HfCuIn in Cmcm by DFT-r2SCAN → unscreened Drude plasma frequency ħω_p 3.93 eV, minimum unscreened plasma energy over polarizations 3.18 eV, position of the lowest plasmon resonance 13.63 eV, αs (opaque sample) 46 %, daylight transmission at 10 nm thickness 21 %, spectral extent of optical hyperbolicity 0.00 eV
PbHoInBr6 in P-31c by r2SCAN+rVV10 → number of 6s electrons per lead atom in filled states 2.0, occupied Pb 6s band center relative to the valence band maximum -6.99 eV, number of 6p electrons per lead atom in filled states 1.4, number of 5d electrons per holmium atom in filled states 1.7, number of 5s electrons per indium atom in filled states 1.9, occupied In 5s band center relative to the valence band maximum -2.17 eV
BaSr2Ca10 in Fmmm by DFT-r2SCAN → average volume per atom 49.4 A^3/atom
ThSiTe in I4/mmm by r2SCAN+rVV10 → optical absorption per unit volume of a small spherical particle in water between 400 and 700 nm 8.4 μm²/μm³, optical absorption per unit volume of a small spherical particle in water between 700 and 1350 nm 8.1 μm²/μm³
TlPb5Cl11 in C2/m by r2SCAN+rVV10 → first-neighbor distance r(Pb–Cl) 2.82 Å, first-neighbor distance r(Tl–Cl) 3.52 Å
BaSm2Se4 in Pnma by r2SCAN+rVV10 → me*[010] 0.31 m₀, conduction-band effective mass along c 0.61 m₀, a-axis electron effective mass 1.1 m₀
Tc(HF2)F4 in P-1 by r2SCAN+rVV10 → VB effective density of states at 300 K 4.2e+20 cm⁻³, energy separation to the next valence band of the same spin 0.10 eV, energy spacing ΔE between the α- and β-spin valence-band tops 2.53 eV
Mn3Ni2RhP3 in Amm2 by DFT-r2SCAN → net spin moment 0.00 μB/atom
LaSc(BO3)2 in R-3 by DFT-r2SCAN → elastic stiffness constant C11 276 GPa, elastic stiffness constant C12 120 GPa, elastic stiffness constant C13 105 GPa, elastic stiffness constant C33 154 GPa, elastic stiffness constant C44 46.8 GPa, elastic stiffness constant C14 22.9 GPa
MgVPt2 in P4/mmm by DFT-r2SCAN → imaginary dielectric function ε2 (interband only) at 0.5 eV 78, imaginary dielectric function ε2 (interband only) at 0.75 eV 65, imaginary dielectric function ε2 (interband only) at 1 eV 61, imaginary dielectric function ε2 (interband only) at 1.25 eV 39, imaginary dielectric function ε2 (interband only) at 1.5 eV 35, imaginary dielectric function ε2 (interband only) at 2 eV 24
KNiPS4 in P42/mnm by r2SCAN+rVV10 → effective mass of electrons 1.10 m₀
Zr2(PO4)2(SeO4) in Cc by DFT-HSE06 → calculated minimum vertical gap between the valence and conduction bands 5.43 eV, calculated band gap with SOC 5.43 eV
Cu4Au4Al3 in I4/mmm by DFT-r2SCAN → N(EF) 0.26 per eV per atom
Cs2ZrBr4F2 in C2/m by r2SCAN+rVV10 shifted to the HSE06 gap → long-wavelength refractive index 1.78, high-frequency dielectric constant 3.18, refractive index at 589 nm 1.82, long-wavelength Δn 0.145, Δn at 589 nm 0.174, Abbe value 26
TlCaSBr in R3m by r2SCAN+rVV10 → first-neighbor distance r(Ca–S) 2.78 Å, first-neighbor distance r(Ca–Br) 2.95 Å, first-neighbor distance r(Tl–S) 3.02 Å
Ag2Au5Sb in Cmmm by DFT-r2SCAN → number of 4d electrons per silver atom in filled states 9.9, EF-referenced center of mass of the occupied Ag 4d partial DOS -4.59 eV, number of 5d electrons per gold atom in filled states 9.8, EF-referenced center of mass of the occupied Au 5d partial DOS -4.34 eV, number of 5s electrons per antimony atom in filled states 1.9, EF-referenced center of mass of the occupied Sb 5s partial DOS -9.33 eV
Sc6InAs2Te3 in C2/m by DFT-r2SCAN → unscreened Drude plasma frequency ħω_p 2.66 eV, minimum unscreened plasma energy over polarizations 2.13 eV, position of the lowest plasmon resonance 16.30 eV, αs (opaque sample) 58 %, daylight transmission at 10 nm thickness 44 %, spectral extent of optical hyperbolicity 0.00 eV
Na2CdNiCl6 in R3 by DFT-HSE06 → calculated minimum vertical gap between the valence and conduction bands 4.26 eV
RaSr2Sb2 in P-3m1 by r2SCAN+rVV10 → heat of formation -1.23 eV atom⁻¹
TlMnScF6 in P312 by r2SCAN+U → electron effective mass mn* (density of states) 0.44 m₀, effective density of states for electrons at T = 300 K 7.2e+18 cm⁻³, gap to the next-higher conduction band in the same spin channel 0.45 eV, absolute energy difference between the majority- and minority-spin conduction band edges 0.29 eV, effective mass of a hole (m*h) 7.1 m₀, hole density-of-states effective mass 5.3 m₀
K3Sr2NpO6 in C2/m by DFT-r2SCAN → E_above_hull 0.0 meV/atom, atomisation energy per atom 4.97 eV atom⁻¹, density ρ 4.94 g/cm³, SOC-corrected formation energy -2.687 eV atom⁻¹
Rb3Cu2AuCl8 in P-3m1 by r2SCAN+rVV10 → average volume per atom 26.9 A^3/atom
RbAg2Br6 in C2/m by r2SCAN+rVV10 → optical dielectric constant (real part, 633 nm) 1.6, imaginary part of the dielectric constant at a wavelength of 633 nm 1.7
Ac2PH2Br in P-3m1 by DFT-r2SCAN → number of 6d electrons per actinium atom in filled states 1.9, number of 5f electrons per actinium atom in filled states 0.4, occupied Ac 5f band center relative to the valence band maximum -1.83 eV, number of 3p electrons per phosphorus atom in filled states 3.8, occupied P 3p band center relative to the valence band maximum -0.75 eV, number of 1s electrons per hydrogen atom in filled states 1.1